Crystal, Symmetry, Theory, Result
MgHf5N5, C2/m, r²SCAN, shear modulus 140 GPa; Young's modulus 348 GPa
La3Mo4O16F, P-1, r²SCAN, net magnetic moment 0.00 μB per atom